{"formula": "LaYAl2O6", "sg": "Imm2, no. 44", "xc": "DFT-LDA", "calculated smallest direct gap [eV]": 4.081}
{"formula": "C2H6Br2SSe", "sg": "P2_1/c, no. 14", "case": "pressure: 0.5 GPa", "xc": "DD-r²SCANH", "calculated smallest direct gap [eV]": 4.179}